Calculated properties

MgCoCu (Imma); DFT (r2SCAN); log moment slope with log volume 1.04; hydrostatic bulk modulus 103 GPa
MnFe (P4/mmm); DFT (r2SCAN); formation energy 0.06 eV per atom